First-principles data

Calculations on half-Heusler LiInSn (F-43m) with PBEsol+SOC yield a λe-ph of 0.07, a relative contribution of the three lowest phonon branches to λ of 53 %, a superconducting critical temperature Tc of 0.00 K, an anisotropic superconducting transition temperature of 0.00 K, a phonon-enhanced Sommerfeld coefficient of 0.49 mJ/(K² mol of formula units) and a spin-summed density of states at the Fermi energy of 0.07 per eV per atom. With r2SCAN+SOC, we obtain for Al2SiTe (I-42d) (remark: The undoped crystal's own electrons and holes change the coefficient by 10 μV/K or more up to 10¹⁸ per cm³ at 900 K, and the second set's often at heavier doping and lower temperature too. Those values hang on the gap, and on giving electrons and holes the same relaxation time. r2SCAN usually makes a gap too narrow. HSE06 gives these bands a gap of 1.45 eV) a 600 K thermoelectric power (TEP) without doping of -136 uV/K and a 900 K thermoelectric power (TEP) without doping of -81 uV/K.